Relaxed structures from a DFT study of Cl on C's site at the Si core of the Frank partial of vacancy type in SiC (P63mc)

They can include metastable forms and reference structures, such as a clean host or a free molecule. Learned potentials proposed many of the starting structures, and made any amorphous part.

The defect in the dipole's cell (C359ClSi360, net moment 1 μB), relaxed in r2SCAN:
720
Lattice="15.9459 -19.0004 0.0069 16.0182 19.0004 0.1043 0 0 12.3107" pbc="T T T"
Si 19.471 -8.436 0.045
C 14.191 -6.49 0.045
C 21.252 -8.995 0.051
Si 24.798 -8.037 0.069
C 19.474 -6.549 0.061
C 24.798 -6.161 0.071
Si 15.976 -5.93 0.058
Si 21.226 -5.872 0.064
C 16.022 -4.061 0.085
C 21.233 -4.008 0.075
C 10.706 -3.709 0.061
Si 17.783 -3.437 0.084
Si 12.544 -3.336 0.09
C 17.856 -1.566 0.102
Si 16.118 -0.933 0.123
Si 21.293 -0.904 0.078
C 16.102 0.931 0.138
C 21.199 0.914 0.119
Si 19.49 1.549 0.126
C 8.987 2.867 0.115
C 14.284 3.412 0.14
C 19.476 3.422 0.111
Si 10.731 3.749 0.143
Si 21.24 3.977 0.104
Si 16.023 4.058 0.122
C 10.688 5.608 0.109
Si 7.122 5.749 0.065
C 21.274 5.843 0.095
C 16.006 5.932 0.104
Si 12.457 6.378 0.108
Si 17.769 6.57 0.096
C 7.13 7.657 0.065
C 12.468 8.258 0.092
C 17.768 8.464 0.084
Si 10.661 8.685 0.085
Si 15.993 9.078 0.086
C 10.663 10.569 0.071
C 12.684 -1.511 0.163
Si 10.975 -0.868 0.219
Si 14.373 1.552 0.173
C 11.036 0.92 0.275
Si 9.219 1.025 0.388
Si 6.362 0.229 1.226
C 7.998 -3.32 1.409
Si 4.464 -2.307 1.429
C 4.502 -0.357 1.357
C 16.803 -16.749 1.49
C 18.627 -14.198 1.528
C 13.247 -14.032 1.522
Si 15.046 -13.482 1.527
C 15.047 -11.568 1.549
C 9.732 -11.111 1.53
Si 13.287 -10.826 1.544
C 7.946 -8.392 1.509
Si 11.513 -8.15 1.543
C 6.166 -5.677 1.483
Si 7.971 -5.227 1.467
C 2.636 -2.903 1.461
Si 0.823 0.327 1.454
C 6.354 2.286 1.482
Si 2.681 2.881 1.481
Si 20.414 -13.516 1.551
C 20.405 -11.586 1.575
Si 18.611 -10.995 1.564
C 18.597 -9.097 1.579
C 13.265 -8.934 1.557
C 23.924 -8.743 1.605
Si 16.828 -8.457 1.575
Si 22.117 -8.305 1.595
C 16.838 -6.569 1.595
C 22.113 -6.435 1.604
C 11.517 -6.268 1.557
Si 18.602 -5.938 1.602
Si 13.335 -5.833 1.586
Si 23.859 -5.709 1.607
C 18.634 -4.067 1.62
C 13.392 -3.984 1.624
C 23.828 -3.876 1.612
Si 15.175 -3.418 1.629
Si 20.379 -3.407 1.619
Si 9.816 -3.012 1.603
Si 25.504 -2.981 1.611
C 29.13 -2.935 1.603
C 20.465 -1.549 1.632
Si 23.998 -1.302 1.615
Si 18.704 -0.935 1.644
C 30.937 -0.303 1.585
Cl 25.442 0.423 1.604
Si 27.604 0.574 1.605
Si 22.192 1.448 1.649
C 27.41 2.512 1.612
Si 29.234 3.051 1.61
Si 8.04 3.31 1.629
C 22.094 3.324 1.636
Si 23.872 3.763 1.622
Si 18.629 4.056 1.648
C 8.032 5.221 1.616
C 23.934 5.622 1.622
C 13.369 5.845 1.65
C 18.636 5.933 1.636
Si 25.752 5.986 1.626
Si 9.778 6.101 1.64
Si 15.124 6.538 1.642
Si 20.413 6.504 1.629
C 9.798 7.986 1.626
Si 7.984 8.377 1.606
C 15.123 8.425 1.627
C 20.417 8.388 1.62
Si 23.994 8.716 1.621
Si 13.33 8.944 1.628
Si 18.656 9.074 1.62
C 13.32 10.846 1.614
C 18.643 10.975 1.609
Si 11.512 11.303 1.609
Si 22.204 11.411 1.607
Si 16.862 11.631 1.609
C 11.498 13.223 1.603
C 16.846 13.555 1.597
Si 13.228 14.084 1.602
Si 18.644 14.171 1.588
Si 14.997 16.754 1.586
C 15.267 -1.554 1.664
Si 13.541 -0.914 1.699
C 13.555 0.928 1.726
C 18.645 0.925 1.657
Si 16.925 1.563 1.675
C 11.673 3.324 1.692
C 16.881 3.441 1.661
Si 13.404 3.992 1.677
C 9.946 -1.179 1.788
Si 11.82 1.509 1.788
C 8.761 -0.07 2.039
C 7.284 -0.563 2.611
Si 7.183 -2.513 2.904
Si 3.582 0.306 2.932
C 14.071 -16.686 3.043
Si 15.9 -16.09 3.039
Si 8.847 -7.853 3.047
C 8.832 -5.953 3.024
Si 5.316 -4.95 3.015
C 5.349 -3.005 2.977
C 1.739 -0.324 2.981
C 3.598 2.239 3.011
Si 5.413 2.909 3.031
C 15.926 -14.169 3.062
Si 17.724 -13.552 3.071
Si 12.384 -13.302 3.066
C 17.722 -11.635 3.097
C 12.385 -11.389 3.08
Si 15.946 -10.968 3.093
Si 21.267 -10.884 3.122
Si 10.637 -10.575 3.07
C 15.935 -9.074 3.109
C 21.252 -8.995 3.129
C 10.6 -8.682 3.076
Si 14.177 -8.367 3.102
Si 19.471 -8.436 3.124
Si 24.798 -8.037 3.145
C 14.191 -6.49 3.123
C 19.474 -6.549 3.14
C 24.799 -6.161 3.144
Si 15.976 -5.93 3.136
Si 21.226 -5.872 3.146
Si 10.659 -5.573 3.095
Si 26.523 -5.262 3.149
C 10.706 -3.709 3.138
C 26.498 -3.315 3.149
Si 28.193 -2.343 3.145
C 5.389 4.873 3.082
Si 7.122 5.749 3.143
C 7.129 7.657 3.142
C 10.663 10.569 3.148
C 21.306 10.843 3.147
Si 19.541 11.583 3.145
C 14.153 13.494 3.142
C 19.531 13.505 3.129
Si 15.937 14.185 3.136
C 15.917 16.116 3.125
Si 17.742 16.75 3.105
C 16.022 -4.061 3.163
C 21.233 -4.007 3.159
Si 17.783 -3.438 3.165
Si 12.544 -3.336 3.167
Si 22.962 -3.344 3.178
C 17.857 -1.566 3.186
C 12.684 -1.511 3.241
C 23.094 -1.439 3.198
Si 16.118 -0.933 3.204
Si 21.292 -0.904 3.186
C 28.164 -0.268 3.167
Si 30.048 0.362 3.153
C 16.102 0.931 3.222
C 21.201 0.915 3.18
Si 19.492 1.548 3.185
C 8.987 2.867 3.192
C 24.695 3.09 3.186
Si 26.538 3.302 3.177
C 14.284 3.412 3.218
C 19.477 3.421 3.183
Si 10.731 3.749 3.22
Si 21.242 3.975 3.171
Si 16.023 4.058 3.201
C 26.606 5.228 3.16
C 10.688 5.609 3.186
C 21.274 5.842 3.164
C 16.006 5.932 3.183
Si 23.074 6.318 3.159
Si 12.457 6.378 3.186
Si 17.769 6.57 3.174
C 23.077 8.197 3.158
C 12.468 8.258 3.17
C 17.768 8.464 3.162
Si 10.661 8.685 3.163
Si 21.322 8.951 3.157
Si 15.993 9.078 3.163
C 15.976 10.982 3.151
Si 14.178 11.552 3.151
Si 10.975 -0.868 3.297
Si 14.373 1.552 3.254
C 11.036 0.92 3.354
Si 9.219 1.025 3.466
Si 24.149 1.364 3.538
Si 6.361 0.229 4.304
C 4.501 -0.357 4.436
Si 7.971 -5.227 4.545
C 7.998 -3.32 4.487
C 2.636 -2.903 4.54
Si 4.464 -2.307 4.507
Si 0.82 0.325 4.538
C 16.801 -16.751 4.57
C 18.627 -14.198 4.606
C 13.242 -14.038 4.599
Si 15.04 -13.487 4.605
Si 20.413 -13.516 4.629
C 15.046 -11.57 4.626
C 9.735 -11.102 4.607
Si 18.611 -10.995 4.642
Si 13.288 -10.823 4.622
C 13.266 -8.932 4.634
C 7.946 -8.39 4.586
Si 11.513 -8.15 4.62
C 11.516 -6.267 4.634
C 6.166 -5.677 4.56
C 6.354 2.286 4.56
Si 2.679 2.88 4.56
C 20.405 -11.587 4.653
C 18.598 -9.097 4.657
C 23.925 -8.744 4.682
Si 16.828 -8.457 4.653
Si 22.117 -8.306 4.673
C 16.839 -6.569 4.673
C 22.115 -6.438 4.682
Si 18.603 -5.938 4.681
Si 13.335 -5.833 4.663
Si 23.864 -5.717 4.689
C 18.634 -4.067 4.7
C 13.392 -3.984 4.702
C 23.842 -3.898 4.695
Si 15.174 -3.418 4.707
Si 20.379 -3.406 4.704
Si 9.816 -3.012 4.681
Si 25.489 -2.969 4.691
C 29.124 -2.934 4.684
C 15.266 -1.554 4.743
C 20.463 -1.55 4.722
Si 24.217 -1.096 4.716
Si 18.708 -0.933 4.728
C 30.938 -0.307 4.677
C 25.284 0.45 4.718
Si 27.197 0.548 4.692
C 18.666 0.93 4.738
Si 22.099 1.519 4.721
C 27.382 2.519 4.696
Si 29.202 3.028 4.693
Si 8.04 3.31 4.707
C 16.885 3.441 4.739
C 22.075 3.378 4.721
Si 23.868 3.817 4.728
Si 18.635 4.053 4.726
C 8.032 5.221 4.693
C 23.932 5.657 4.707
C 13.369 5.844 4.727
C 18.638 5.931 4.713
Si 25.757 5.998 4.705
Si 9.778 6.1 4.718
Si 15.124 6.538 4.72
Si 20.416 6.501 4.706
C 9.799 7.985 4.704
Si 7.984 8.377 4.684
C 15.123 8.425 4.705
C 20.418 8.387 4.697
Si 23.994 8.718 4.698
Si 13.33 8.944 4.706
Si 18.657 9.074 4.698
C 13.32 10.845 4.692
C 18.644 10.974 4.687
Si 11.512 11.303 4.687
Si 22.204 11.412 4.684
Si 16.862 11.631 4.687
C 11.497 13.223 4.681
C 16.846 13.555 4.676
Si 13.225 14.087 4.681
Si 18.644 14.171 4.666
Si 14.992 16.752 4.667
Si 13.541 -0.914 4.777
C 13.555 0.927 4.805
Si 16.938 1.563 4.755
C 11.673 3.324 4.77
Si 13.404 3.992 4.754
C 9.946 -1.179 4.866
Si 11.819 1.509 4.867
C 8.761 -0.07 5.116
C 7.284 -0.563 5.689
Si 7.183 -2.513 5.982
Si 3.58 0.305 6.011
C 14.057 -16.692 6.119
Si 15.887 -16.096 6.115
C 15.922 -14.172 6.139
Si 17.72 -13.555 6.148
Si 12.389 -13.295 6.143
Si 10.639 -10.571 6.149
Si 8.847 -7.852 6.124
C 8.831 -5.952 6.101
Si 5.316 -4.95 6.093
C 5.349 -3.005 6.055
C 1.737 -0.325 6.061
C 3.597 2.238 6.089
Si 5.412 2.909 6.109
C 17.721 -11.636 6.174
C 12.39 -11.383 6.158
Si 15.946 -10.969 6.17
Si 21.267 -10.884 6.2
C 15.935 -9.074 6.186
C 21.252 -8.996 6.206
C 10.601 -8.679 6.154
Si 14.176 -8.367 6.18
Si 19.472 -8.435 6.201
Si 24.8 -8.04 6.224
C 14.191 -6.489 6.2
C 19.477 -6.548 6.217
C 24.802 -6.17 6.225
Si 15.976 -5.93 6.214
Si 21.231 -5.867 6.223
Si 10.659 -5.573 6.172
Si 26.521 -5.259 6.228
C 16.022 -4.061 6.241
C 21.246 -4.003 6.234
C 10.705 -3.709 6.216
Si 17.783 -3.437 6.242
Si 12.544 -3.337 6.245
Si 22.983 -3.317 6.235
C 26.492 -3.327 6.226
Si 28.166 -2.326 6.221
C 23.143 -1.427 6.236
C 28.091 -0.27 6.21
Si 29.981 0.356 6.21
C 24.715 3.105 6.243
Si 26.548 3.328 6.24
C 5.389 4.873 6.16
C 26.612 5.252 6.241
Si 7.121 5.749 6.22
C 21.273 5.852 6.25
Si 23.072 6.334 6.245
C 7.13 7.657 6.22
C 23.076 8.207 6.238
C 12.469 8.257 6.247
C 17.768 8.464 6.239
Si 10.662 8.684 6.241
Si 21.321 8.954 6.235
Si 15.993 9.078 6.241
C 10.665 10.567 6.226
C 21.305 10.846 6.225
C 15.976 10.982 6.229
Si 14.177 11.553 6.229
Si 19.541 11.584 6.223
C 14.151 13.495 6.22
C 19.531 13.505 6.207
Si 15.935 14.186 6.214
C 15.914 16.115 6.204
Si 17.739 16.749 6.184
C 17.856 -1.566 6.264
C 12.683 -1.511 6.319
Si 16.119 -0.934 6.282
Si 21.341 -0.905 6.251
C 16.106 0.93 6.299
C 21.25 0.918 6.275
Si 24.475 1.261 6.292
Si 19.52 1.548 6.275
Si 14.376 1.552 6.331
C 8.987 2.867 6.27
C 14.285 3.412 6.295
C 19.481 3.422 6.266
Si 10.731 3.749 6.298
Si 21.24 3.986 6.264
Si 16.024 4.058 6.278
C 10.688 5.608 6.264
C 16.007 5.932 6.26
Si 12.457 6.377 6.263
Si 17.769 6.57 6.251
Si 10.975 -0.868 6.374
C 11.036 0.92 6.431
Si 9.218 1.025 6.544
Si 6.362 0.229 7.381
C 4.502 -0.358 7.513
C 16.795 -16.753 7.646
C 6.166 -5.676 7.638
Si 7.971 -5.227 7.622
C 7.998 -3.32 7.564
C 2.636 -2.904 7.617
Si 4.464 -2.307 7.584
Si 0.804 0.324 7.61
C 6.354 2.286 7.637
Si 2.675 2.879 7.637
C 18.625 -14.2 7.683
C 13.243 -14.036 7.677
Si 15.039 -13.487 7.682
Si 20.412 -13.517 7.706
C 15.047 -11.569 7.704
C 20.404 -11.588 7.731
C 9.734 -11.097 7.685
Si 18.61 -10.996 7.719
Si 13.29 -10.822 7.7
C 18.598 -9.097 7.734
C 13.266 -8.931 7.713
Si 16.828 -8.457 7.731
C 7.946 -8.386 7.665
Si 22.118 -8.306 7.75
Si 11.512 -8.149 7.699
C 11.516 -6.267 7.712
Si 13.335 -5.833 7.741
C 30.909 -0.307 7.742
Si 18.644 14.171 7.743
Si 14.981 16.755 7.741
C 23.925 -8.746 7.76
C 16.84 -6.568 7.75
C 22.116 -6.439 7.759
Si 18.605 -5.937 7.757
Si 23.864 -5.712 7.763
C 18.638 -4.065 7.776
C 13.391 -3.984 7.78
C 23.842 -3.894 7.767
Si 15.174 -3.418 7.784
Si 20.387 -3.402 7.774
Si 9.816 -3.012 7.758
Si 25.487 -2.962 7.766
C 29.116 -2.931 7.758
C 15.264 -1.554 7.82
C 20.478 -1.545 7.787
Si 24.221 -1.078 7.768
Si 18.718 -0.935 7.799
C 25.338 0.439 7.756
Si 27.217 0.527 7.758
C 18.672 0.927 7.812
Si 22.232 1.487 7.807
Si 16.942 1.563 7.829
C 27.384 2.524 7.768
Si 29.198 3.029 7.766
Si 8.039 3.31 7.784
C 11.674 3.324 7.847
C 16.884 3.44 7.816
C 22.098 3.354 7.792
Si 23.881 3.802 7.776
Si 13.404 3.992 7.832
Si 18.631 4.055 7.802
C 8.032 5.221 7.771
C 23.936 5.653 7.777
C 13.369 5.844 7.805
C 18.636 5.933 7.791
Si 25.757 6.005 7.781
Si 9.779 6.1 7.796
Si 15.124 6.538 7.797
Si 20.412 6.51 7.784
C 9.799 7.985 7.781
Si 7.984 8.376 7.761
C 15.123 8.425 7.783
C 20.416 8.393 7.775
Si 23.995 8.724 7.777
Si 13.33 8.943 7.783
Si 18.655 9.076 7.776
C 13.32 10.844 7.769
C 18.643 10.976 7.764
Si 11.512 11.302 7.764
Si 22.203 11.413 7.762
Si 16.861 11.632 7.765
C 11.497 13.22 7.759
C 16.846 13.554 7.753
Si 13.221 14.091 7.757
C 9.946 -1.179 7.943
Si 13.54 -0.914 7.854
C 13.555 0.927 7.881
Si 11.819 1.509 7.944
C 8.761 -0.07 8.194
C 7.284 -0.563 8.767
C 5.349 -3.005 9.132
Si 7.183 -2.513 9.059
C 1.736 -0.326 9.131
Si 3.579 0.305 9.085
C 14.056 -16.692 9.195
Si 15.886 -16.096 9.191
C 15.922 -14.172 9.217
Si 17.72 -13.555 9.226
Si 12.388 -13.296 9.218
C 12.389 -11.383 9.235
Si 15.945 -10.969 9.247
Si 10.639 -10.571 9.227
C 10.601 -8.68 9.233
Si 8.847 -7.852 9.204
C 8.831 -5.952 9.18
Si 5.316 -4.95 9.171
Si 24.472 1.261 9.211
C 3.597 2.238 9.165
Si 5.412 2.909 9.186
C 5.389 4.873 9.237
C 17.721 -11.637 9.252
Si 21.267 -10.884 9.277
C 15.935 -9.074 9.264
C 21.252 -8.996 9.284
Si 14.176 -8.367 9.258
Si 19.472 -8.435 9.278
Si 24.8 -8.04 9.3
C 14.191 -6.49 9.278
C 19.477 -6.548 9.294
C 24.802 -6.17 9.301
Si 15.976 -5.93 9.291
Si 21.231 -5.867 9.298
Si 10.659 -5.573 9.251
Si 26.521 -5.26 9.303
C 16.022 -4.061 9.318
C 21.245 -4.003 9.31
C 10.705 -3.709 9.294
Si 17.783 -3.437 9.316
Si 12.544 -3.336 9.323
Si 22.982 -3.317 9.3
C 26.492 -3.328 9.304
Si 28.166 -2.326 9.298
C 17.856 -1.566 9.335
C 23.141 -1.427 9.305
Si 21.34 -0.905 9.324
C 28.089 -0.27 9.302
Si 29.98 0.356 9.285
C 21.245 0.919 9.333
Si 19.517 1.549 9.345
C 8.987 2.867 9.347
C 24.712 3.102 9.304
Si 26.546 3.327 9.303
C 19.48 3.422 9.338
Si 21.239 3.988 9.319
C 26.611 5.251 9.319
C 10.688 5.608 9.341
Si 7.122 5.749 9.298
C 16.007 5.932 9.338
C 21.273 5.853 9.319
Si 23.072 6.333 9.312
Si 12.457 6.377 9.341
Si 17.769 6.57 9.329
C 7.13 7.657 9.298
C 23.076 8.207 9.314
C 12.469 8.256 9.325
C 17.768 8.464 9.317
Si 10.662 8.684 9.318
Si 21.321 8.954 9.313
Si 15.993 9.078 9.319
C 10.665 10.567 9.304
C 21.305 10.846 9.303
C 15.976 10.982 9.306
Si 14.177 11.553 9.305
Si 19.541 11.584 9.301
C 14.151 13.495 9.296
C 19.531 13.505 9.285
Si 15.935 14.186 9.29
C 15.913 16.115 9.277
Si 17.739 16.749 9.258
C 12.683 -1.511 9.396
Si 16.118 -0.934 9.355
C 16.106 0.931 9.372
Si 14.376 1.552 9.407
C 14.285 3.412 9.373
Si 10.731 3.749 9.376
Si 16.024 4.058 9.355
Si 10.975 -0.868 9.452
C 11.036 0.92 9.508
Si 9.218 1.025 9.621
Si 6.361 0.229 10.458
C 7.998 -3.32 10.642
C 4.501 -0.358 10.589
C 16.801 -16.751 10.721
C 7.946 -8.391 10.743
C 6.166 -5.677 10.716
Si 7.971 -5.227 10.701
C 2.635 -2.903 10.693
Si 4.464 -2.307 10.661
Si 0.819 0.325 10.681
C 6.354 2.286 10.715
Si 2.678 2.88 10.713
C 18.627 -14.199 10.76
C 13.241 -14.039 10.755
Si 15.039 -13.487 10.76
Si 20.413 -13.516 10.784
C 15.046 -11.57 10.782
C 20.405 -11.587 10.808
C 9.734 -11.103 10.764
Si 18.611 -10.995 10.796
Si 13.288 -10.824 10.778
C 18.598 -9.097 10.811
C 13.266 -8.932 10.791
C 23.925 -8.744 10.838
Si 16.828 -8.457 10.808
Si 22.117 -8.306 10.827
Si 11.512 -8.15 10.777
C 16.839 -6.569 10.828
C 22.115 -6.439 10.837
C 11.516 -6.267 10.79
Si 18.603 -5.938 10.834
Si 13.335 -5.833 10.819
Si 23.864 -5.717 10.836
C 23.842 -3.898 10.838
Si 20.379 -3.406 10.845
Si 9.816 -3.012 10.836
Si 25.489 -2.969 10.84
C 29.123 -2.934 10.833
Si 24.215 -1.098 10.821
C 30.936 -0.307 10.806
C 25.274 0.452 10.795
Si 27.192 0.548 10.825
C 27.38 2.518 10.84
Si 29.201 3.028 10.839
Si 23.865 3.813 10.827
C 8.032 5.221 10.849
C 23.931 5.655 10.848
Si 7.984 8.377 10.839
C 13.32 10.845 10.847
C 18.644 10.974 10.842
Si 11.512 11.303 10.842
Si 22.204 11.412 10.84
Si 16.861 11.631 10.842
C 11.497 13.222 10.837
C 16.846 13.555 10.83
Si 13.224 14.087 10.833
Si 18.644 14.171 10.82
Si 14.991 16.752 10.815
C 18.634 -4.067 10.852
C 13.392 -3.984 10.857
Si 15.174 -3.418 10.861
C 15.266 -1.554 10.896
C 20.462 -1.55 10.853
Si 13.541 -0.914 10.931
Si 18.707 -0.932 10.87
C 18.665 0.93 10.886
Si 22.079 1.524 10.887
Si 16.937 1.563 10.905
Si 8.04 3.31 10.862
C 11.673 3.324 10.925
C 16.884 3.441 10.894
C 22.07 3.381 10.863
Si 13.404 3.992 10.909
Si 18.634 4.054 10.88
C 13.369 5.844 10.883
C 18.638 5.931 10.869
Si 25.756 5.996 10.858
Si 9.778 6.1 10.873
Si 15.124 6.538 10.875
Si 20.416 6.501 10.862
C 9.799 7.985 10.859
C 15.123 8.425 10.86
C 20.418 8.387 10.854
Si 23.994 8.718 10.855
Si 13.33 8.943 10.86
Si 18.657 9.074 10.854
C 9.946 -1.179 11.021
C 13.555 0.927 10.957
Si 11.819 1.509 11.02
C 8.761 -0.07 11.272
C 7.284 -0.563 11.844
Si 24.152 1.36 11.991
Si 7.183 -2.513 12.137
Si 5.316 -4.95 12.248
C 5.349 -3.005 12.21
C 1.739 -0.324 12.21
Si 3.581 0.306 12.163
C 3.598 2.239 12.243
C 14.07 -16.686 12.27
Si 15.9 -16.091 12.267
C 15.926 -14.169 12.294
Si 17.724 -13.552 12.303
Si 12.383 -13.303 12.295
C 17.722 -11.635 12.33
C 12.385 -11.39 12.313
Si 15.946 -10.968 12.324
Si 10.637 -10.575 12.305
C 15.935 -9.074 12.341
C 10.6 -8.682 12.311
Si 14.177 -8.368 12.335
Si 8.847 -7.853 12.281
C 8.832 -5.953 12.257
Si 10.659 -5.573 12.328
C 23.093 -1.44 12.345
C 28.159 -0.266 12.346
Si 30.045 0.362 12.341
Si 5.413 2.909 12.264
C 5.389 4.873 12.315
Si 17.742 16.75 12.336
Si 21.267 -10.884 12.355
Si 26.523 -5.262 12.381
Si 22.961 -3.344 12.357
C 26.497 -3.315 12.381
Si 28.191 -2.343 12.374
C 24.692 3.086 12.362
Si 26.536 3.301 12.366
C 26.605 5.227 12.4
Si 23.074 6.318 12.397
C 23.077 8.196 12.394
Si 21.322 8.95 12.391
C 21.305 10.843 12.381
C 15.976 10.982 12.384
Si 14.178 11.552 12.383
Si 19.541 11.583 12.378
C 14.153 13.494 12.373
C 19.531 13.505 12.362
Si 15.937 14.185 12.368
C 15.916 16.116 12.355
